Computed values

Mg4SSe2Te (space group C2) by SevenNet-l3i5 (machine-learned potential) -> incompressibility 42 GPa
C₆H₆INO (space group #4) by r2SCAN+D3(BJ) -> atomic volume 11.4 A^3/atom